Compound  Symmetry  Case  Theory  Remark  Result
KNa₂AsO₄  I4̄2m  -  MACE-MPA-0 (machine-learned potential)  -  V/N 15.9 Å³/atom
Cs2Cu2ZrTe4  P1  -  SG4  doubtful  hole conductivity effective mass (directional harmonic mean) 0.547 mₑ
BiSb3P4Se4  P1  -  rVV10  -  GH 11.13 GPa; Young's modulus E in the Hill approximation 28.36 GPa; Poisson's ratio (Voigt–Reuss–Hill average) 0.274
Co2B  Fddd  no spin  vdW-DF2  doubtful: it includes the strain energy of another functional's geometry  energy relative to the ferromagnetically initialized state 100.6 meV per Co atom